tetragonal SrScRu2Ge2 (space group #99) was studied in DFT (PBEsol), where its (ρλ)_ab equals 22.10 10⁻¹⁶ Ω m², its ρ × λ parallel to the c axis equals 25.72 10⁻¹⁶ Ω m², its Hill-averaged Poisson ratio equals 0.268, its polycrystalline longitudinal sound velocity equals 4.169 km s⁻¹, its shear sound speed (polycrystalline) equals 2.346 km s⁻¹ and its Debye temperature ΘD from the average sound velocity equals 283.2 K.
monoclinic MgBe2S3 (space group #9) was studied in RS-DDH, where its calculated minimum direct band gap equals 4.780 eV.
Within DFT (PBEsol), BaSi6N8O (space group Imm2) (-1.2% biaxial strain in the (001) plane) is found to have a cell volume per atom of 11.7 Å^3/atom.
Within MEAM (force field), monoclinic VNi5 (space group #12) (uniaxially strained by +0.5% along [001]) is found to have a lowest optical phonon frequency at Γ (imaginary shown as negative) of 160.4 cm^-1.